{"formula": "H/Si(110) at a coverage of one H on every top-layer Si atom", "case": "etch step (*Si)(*SiH)2Si• + CH3F(g) → (*Si)(*SiH)2SiF + CH3(g) (the dangling bond taking F from CH3F), 1.25 nm² cell", "xc": "r2SCAN+rVV10", "μ⊥(TS) − μ⊥(initial surface) per cell, positive toward the vacuum [e Å]": 0.34, "Hirshfeld charge at the saddle point on the Si atom taking part in the reaction [e]": 0.08, "Hirshfeld charge at the saddle point on the C atom taking part in the reaction [e]": -0.01, "Hirshfeld charge at the saddle point on the F atom taking part in the reaction [e]": -0.12, "outward surface dipole change per cell from before to after the step, with any gas-phase product removed [e Å]": -0.09}
{"formula": "Cl/Si0.5Ge0.5(100)-(2×1) at a coverage of one Cl on each dimer atom", "case": "etch step (*Ge)2SiCl2 + H(g) → (*Ge)SiHCl2 + *Ge• (H• breaking the Si-Ge back bond, from the Si side; once the site has reacted with 1 Cl2), at a site with one Si that starts bonded to Cl at 2.03, Cl at 2.09, Ge at 2.37 and Ge at 2.43 Å, whose 2.43 Å bond breaks, 1.22 nm² cell", "xc": "r2SCAN+rVV10", "remark": "includes the strain of a crowded layer; one random arrangement of the alloy; the saddle may be that of another motion", "μ⊥(TS) − μ⊥(initial surface) per cell, positive toward the vacuum [e Å]": 0.00, "Hirshfeld charge at the saddle point on the Ge atom taking part in the reaction [e]": 0.00, "Hirshfeld charge at the saddle point on the Si atom taking part in the reaction [e]": 0.17, "Hirshfeld charge at the saddle point on the H atom taking part in the reaction [e]": -0.01}
{"formula": "clean, OH-free siloxane surface of α-quartz SiO2(0001)", "case": "reaction GaMe3 → GaMe2* + Me* (dissociative adsorption), 1.44 nm² cell", "xc": "r2SCAN+rVV10", "change in the slab's outward dipole per supercell on going from the initial surface to the saddle point [e Å]": 0.66}
{"formula": "Ge(111), with one H on each top Ge atom", "case": "etch step (*Ge)3GeH + NF2(g) → (*Ge)3Ge• + NHF2(g) (NF2• taking H), 1.25 nm² cell", "xc": "r2SCAN+rVV10", "μ⊥(TS) − μ⊥(initial surface) per cell, positive toward the vacuum [e Å]": -0.16, "Hirshfeld charge at the saddle point on the Ge atom taking part in the reaction [e]": 0.03, "Hirshfeld charge at the saddle point on the H atom taking part in the reaction [e]": -0.03, "Hirshfeld charge at the saddle point on the N atom taking part in the reaction [e]": 0.10, "outward surface dipole change per cell from before to after the step, with any gas-phase product removed [e Å]": -0.03}
{"formula": "β-Si3N4(0001) with 6.0 NH2 and 6.0 NH per nm²", "case": "etch step (*N)2(*NH)Si(OH) + H2O(g) + H2O(g) → (*N)(*NH)Si(OH)2 + *NH + H2O(g) (H2O breaking the Si-N back bond (to *N), with a second H2O as the proton's relay), 1.50 nm² cell", "xc": "r2SCAN+rVV10", "outward surface dipole change per cell from before to after the step, with any gas-phase product removed [e Å]": 0.21}